With HSE06 ΔSCF on r2SCAN+rVV10 geometries, we obtain for a C atom (bonded to H and 2 C; one of 5 alike) of intact adsorbed aniline on bare (10$\bar{1}$0) face of beta-Si$_{3}$N$_{4}$ (coverage 0.76 per nm²) (remark: not checked against measurements; at best metastable, as a reacted form is lower; a bond of the surface opens; less sure, as electrons probably drifted into a level that the hole pulls down) a C 1s XPS binding-energy shift w.r.t. C bonded to H and 2 C in gas-phase benzenamine, averaged over 5 such atoms of 1.62 eV.

Calculations on a C atom (bonded to 2 H, C and Zn) of intact adsorbed ZnEt2 on HfO$_{2}$(001) (monoclinic, fluorinated, bridging F: 7.6 nm⁻²) (coverage 0.95 per nm²) with r2SCAN ΔSCF on r2SCAN+rVV10 geometries (remark: not checked against measurements; one of several forms of this termination; the surface is metastable, as it has a lower form) yield a C 1s CLS relative to C bonded to 2 H, C and Zn in gas-phase DEZ of -0.39 eV, a ΔE$_{IS}$(C 1s) relative to C bonded to 2 H, C and Zn in ZnEt2 gas of 0.62 eV and a final-state (screening) part of the C 1s shift (relative to C bonded to 2 H, C and Zn in gaseous ZnEt2) of -1.01 eV.

With PBEsol ΔSCF on r2SCAN+rVV10 geometries, we obtain for a C atom (bonded to H, 2 C and Co; C-C 1.40 to 1.44 Å, C-Co 2.15 Å; one of 4 alike) of intact adsorbed CoCp2 on clean Ir(111) surface (coverage 0.98 per nm²) (remark: not checked against measurements; partly dissociated, with a bond stretched by over 18%; may be in another magnetic state) an E$_{B}$(C 1s) + Φ(adsorbate-free surface) − E$_{B}$(C 1s of C bonded to 4 H in gas-phase CH$_{4}$) of -0.99 eV.

With r2SCAN ΔSCF on r2SCAN+rVV10 geometries, we obtain for a C atom (bonded to 3 H and F) of intact adsorbed CH3F on bare, unpassivated (001) surface of the C54 polymorph of TiSi$_{2}$ (coverage 0.64 per nm²) (remark: not checked against measurements; the thin slab distorts; the surface is metastable, as it has a lower form) a ΔBE(C 1s) vs. C bonded to 3 H and F in CH$_{3}$F(g) (adsorbate-free surface work function added) of -2.24 eV, an initial-state part of the C 1s shift (relative to C bonded to 3 H and F in gaseous CH3F, after adding the adsorbate-free surface's work function) of 1.06 eV and a final-state (screening) part of the C 1s shift (relative to C bonded to 3 H and F in gaseous CH3F, after adding the adsorbate-free surface's work function) of -3.30 eV.